Simulation summary

| compound | symmetry | case | theory | theoretical band gap [eV] |
|---|---|---|---|---|
| ZrSHBr | R3m | sheet, 2 layers | r2SCAN+D3(BJ)-ATM | 0.9 |